Calculated properties

According to harmonic transition-state theory on r²SCAN+rVV10//rev-vdW-DF2, the reaction Rh(EtCp)(chd)* → Rh(chd)* + (EtCp)* on Rh(111) precovered with 7.6 CO per nm² (1.57 nm² cell, chd: 1,3-cyclohexadiene) (remark: the same calculation in rev-vdW-DF2 missed its lab check on clean surfaces' barriers; a lower path may have been missed; any barrier to entering the layer is left out; DFT didn't follow the whole path; the slab's lower magnetic state isn't used; may be too fast, as any rise to the separated fragments isn't counted) has a log₁₀ of the reaction probability per gas-surface collision at 300 °C, without blocking by the layer of 0.0.
At the r²SCAN with half a core hole level, an O atom (neighbours Ga at 1.83 Å (which has 4 O), Ga at 1.96 Å (5 O), In at 2.10 Å (6 O)) in amorphous InGaZnO4 of low density (4.75 g/cm³) (defect-free, quenched sample 6, 1 eV broadening, energy scale calibrated to ZnO's measured peak) (remark: such values missed their lab check; a learned potential made the glass) shows an O K-edge absorption onset at a cross section of 0.25 Mb of 532.24 eV, an absorption-weighted mean photon energy ⟨E⟩ at the O K edge from 528 to 548 eV of 539.06 eV, an energy of the 1st of 3 peaks in the oxygen K-edge X-ray absorption spectrum of 535.9 eV, an absorption peak position E_peak at the O K edge (peak 2 of 3) of 538.9 eV and a position of the 3rd of 3 oxygen K-edge X-ray absorption peaks of 542.1 eV.
According to ωB97M-V/SMD//B3LYP-D4, aqueous cleavage of the Hf-O bond in Hf(OH)₃-OAl(OH)₂(H₂O) (cluster model of doped or mixed HfO₂) by HF₂⁻ (3 further explicit waters, etchant at 1 mol/L, a path on which the metal first binds the new group) (remark: this method missed its lab check; the change with temperature is unreliable; the metal has fewer neighbors than in many solids, so may react far more easily than its film; the metal may hold too few waters; ωB97M-V's barriers on metals are below measured ones; forms with a further bridge, which can be much lower, were left out) has a ΔG‡(80 °C, largest rise from reactants or any earlier minimum) of 41.5 kJ mol⁻¹ and a lg(k/s⁻¹) per bond from Eyring theory at 80 °C and c(etchant) = 1 mol/L of 6.7.
According to rev-vdW-DF2//r²SCAN+rVV10, the removal of one surface atom as NO(g) on O/ZrN(100) with 2.4 O atoms nm⁻² adsorbed on the originally clean surface (0.84 nm² cell) (remark: not checked against measurements; a rebuilt layer, which a real surface needn't reach; an upper bound) has an E_removal (easiest site found, any ligands from the surface) of 5.70 eV.
At the r²SCAN on HSE06 geometries level, a tin atom occupying a gallium lattice site complexed with an arsenic vacancy defect (Sn_Ga–Vac_As) in GaAs (charge +1, spin 1/2, about Cs symmetry, nucleus: Ga with 4 As at 2.45 to 2.46 Å, 4.13 Å from the atom with the most spin, mean of 2 alike) (remark: this charge is never the stable one) shows a N↑ − N↓ in the atom's Voronoi cell of 0.025 electrons.
At the r²SCAN level, a silicon substitutional complexed with the carbon self-interstitial (Si_C–Cᵢ) in cubic diamond (C) (charge +1, C1 but nearly Cs symmetry, local vibrational mode: the 2nd highest of 3) shows a harmonic wavenumber ν̃ of 1634 1/cm and an ω_harm (¹²C → ¹³C at the defect's C) of 1605 1/cm.
At the PBEsol on HSE06 geometries level, C on O's site next to Zr on Al's site in α-Al2O3 (space group R-3c) (charge 0, spin 1/2, about C1 symmetry, nucleus: Zr with 5 O at 2.00 to 2.18 Å and 1 C at 2.04 Å, part of the defect, 2.04 Å from the atom with the most spin) (remark: the isotropic part is numerically unsure by about 3 MHz; the isotropic part lacks core polarization) shows an isotropic ⁹¹Zr HFCC of -174 MHz.
According to LAK on r²SCAN geometries, an In atom (bonded to 5 O; 3.96 Å from the defect) at interstitial H (charge -1; as H on metal; nearest metals Ga at 1.6 Å, Zn at 1.8 Å, In at 2.5 Å, Zn at 2.7 Å and Ga at 3.1 Å) in amorphous InGaZnO_x (In/Ga/Zn molar ratio 4/1/1) (remark: such values missed their lab check, which had only other elements; a learned potential made the glass; usually not the lowest form at this charge; includes a lasting rearrangement of the glass) has a ¹¹⁵In NMR quadrupolar coupling parameter C_Q of 248 MHz.